Simulation summary

At the vdW-DF level, sodium hafnium zirconium oxide (NaHfZr<sub>2</sub>O<sub>6</sub>) (No. 8) (remark: doubtful: it includes the strain energy of another functional's geometry) shows an energy of mixing from NaZr3O6 and NaHf3O6 in the Cm structure of -10.85 meV/atom.